Within DD-r2SCANH, rhombohedral As4 Ga4 In1 P1 (#160) (P = 2 GPa) is found to have a calculated smallest direct gap of 1.107 eV.

Within HSEsol, 3R-WS₂ (strained +1.2% in shear between [112̄0] and [11̄00]) is found to have a calculated smallest direct gap of 2.417 eV. Experiment gives unstrained WS2 (3R, R3m) a smallest direct gap of 2.06 eV (77 K, A exciton transition energy, exciton binding not added).

Within PBE0+SOC, orthorhombic Ba1 O3 (#41) (P = 2.5 GPa) is found to have a calculated smallest direct gap of 5.496 eV.

tetragonal Ag1 O4 Sc1 Sn1 (#82) was studied in WC, where its calculated smallest direct gap equals 1.422 eV.